First-principles data

With DFT-PBEsol, we obtain for orthorhombic iridium monoboride (Cmcm, No. 63) (in the NiB lattice) a DOS within ~0.2 eV of E_F of 0.277 states/eV per atom, a mean magnitude of the group velocity on the Fermi surface of 6.117 10⁵ m/s, an unscreened plasma energy averaged over polarisation directions of 6.329 eV and a ⟨ρλ⟩ (orientational average) of 8.742 10⁻¹⁶ Ω m². With optB88-vdW, we obtain for orthorhombic intermetallic Ni5Al3 (Cmmm, No. 65) a DOS within ~0.2 eV of E_F of 0.498 states/eV per atom.